First-principles data

[DFT-PBEsol] PtNiSi2 [Pmc2_1]: formation energy per atom = -0.67 eV atom⁻¹
[DFT-PBEsol] alpha-quartz germanium dioxide (remark: doubtful): hole effective mass (harmonic mean over directions) = 5.043 m0
[DFT-PBE] B1 indium nitride: unit-cell parameter a = 4.707 Å, ρ = 8.206 g cm⁻³, ⟨dNN⟩ = 2.353 Å, average bond length from In to its 6 closest atoms = 2.353 Å; vs expt.: InN (P63mc): density = 7 g/cm³
[DFT-PBE] (11-20)-oriented magnesium zirconate surface [R3c], 10.7 Å film: electron affinity χ = 2.82 eV
[hybrid DFT (HSE06)] (11-20)-oriented In5As2Sb3 surface [R3m], 9.0 Å film: calculated energy gap = 1.32 eV; vs expt.: bulk InAs0.4Sb0.6 (alloy, F-43m): optical gap = 0.1 eV (298 K, approximate composition of gap minimum; may be raised by Moss-Burstein shift, optical absorption)
[DFT-PBEsol] FePd [R-3m], (11-20) surface, 6.7 Å film: N(E) within ~0.2 eV of EF = 0.982 states/eV per atom, spin polarization P close to the Fermi level = -53.68 %
[PET-OMAD-S (machine-learned potential)] (100)-oriented Ba2Sb surface [I4/mmm], 7.9 Å film: surface energy γ = 0.33 J m-2
[DFT-PBEsol] Hf6NiSb2 [P31m], Cd replacing Sb, 1 in 6: N(E) within ~0.4 eV of EF = 0.745 states/eV per atom
[LAK] tantalum digermanide [P6_222]: N(E) within ~0.4 eV of EF = 0.303 states/eV per atom
[DFT-PBEsol] Ag2CuSn [Pmmn]: N(E) within ~0.2 eV of EF = 0.299 states/eV per atom
[MACE-MPA-0 (machine-learned potential)] In2ScGa3N6 [Cm]: bulk modulus B = 122 GPa
[SevenNet-0 (machine-learned potential)] (11-20)-oriented barium disilicide surface [P6/mmm], 10.3 Å film: surface energy γ = 0.30 J m-2
[MACE-MPA-0 (machine-learned potential)] Pb3S2Se [P-3m1]: lowest Γ-point phonon frequency excluding acoustic modes (imaginary reported as negative) = 27.20 1/cm
[DFT-PBEsol] (010)-oriented Ta2AsP surface [Imm2], 10.2 Å film: N(E) within ~0.2 eV of EF = 0.523 states/eV per atom
[DFT-PBEsol] (11-20)-oriented Pb2SnSe3 surface [P-3m1], 4.3 Å film: ionization energy = 4.63 eV
[DFT-PBE] BST50 [Amm2]: cell volume per atom = 12.9 Å³ per atom
[HSE06@PBE] ZnGaPS [R3m]: calculated widest gap in the density of states around EF = 2.732 eV, calculated occupied-unoccupied gap = 2.732 eV
[PET-MAD-S 1.6 (machine-learned potential)] Nb2WRuN3 [Imm2]: cell volume per atom = 11.4 Å³ per atom
[PBE+D3(BJ)] Sb4Se3Te3 [Pm], isolated sheet, 1 layer: hole effective mass (harmonic mean over directions) = 0.447 m0
[optB88-vdW] 2H-WTe2 [P63/mmc], sheet, 3 layers: cleavage energy Ecl = 0.40 J m-2
[DFT-PBE] (100)-oriented Ga2AlP3 surface [Imm2], 7.7 Å film: ionization energy = 5.44 eV
[DFT (r2SCAN)] rutile HfO2 [P42/mnm], (001) surface, 9.7 Å film: ionization energy = 6.27 eV
[optB88-vdW] W3MoSe8 [Imm2], In substituting for W (site 2 of 2), 1 in 6 (remark: doubtful): total spin moment per cell = 0.348 μ_B, maximum local spin moment = 0.075 μ_B
[DFT-PBEsol] (110)-oriented TiNbGe4 surface [F222], 4.3 Å film: N(E) within ~0.2 eV of EF = 0.486 states/eV per atom
[DFT (r2SCAN)] half-Heusler TiPdSn [F-43m]: unit-cell parameter a = 6.176 Å, ρ = 7.698 g cm⁻³, ⟨dNN⟩ = 2.674 Å, average bond length from Ti to its 4 closest atoms = 2.674 Å
[DFT (LDA)] (100)-oriented TiTaSi2 surface [Immm], 5.4 Å film (remark: doubtful: it includes the strain energy of another functional's geometry): surface energy γ = 2.44 J m-2
[DFT (LDA)] YAl2GaN4 [P2/m]: conduction-band effective mass = 0.26 m0
[DFT (LDA)] WTeSe [Pm], isolated sheet, 3 layers (remark: doubtful): N(E) within ~0.2 eV of EF = 0.184 states/eV per atom
[DFT-PBE] (101)-oriented BaRu2P2 surface [I4/mmm], 7.6 Å film: N(E) within ~0.2 eV of EF = 0.766 states/eV per atom
[PW91] (110)-oriented TiNbGa2 surface [Pmmm], 6.8 Å film (remark: doubtful: it includes the strain energy of another functional's geometry): surface energy γ = 1.42 J m-2
[DFT-PBEsol] WMo2 [Fmmm], (010) surface, 4.4 Å film: surface energy γ = 3.12 J m-2
[DFT-PBE] (100)-oriented calcium metatantalate surface [P4_2/mnm], 7.4 Å film: ionization energy = 7.63 eV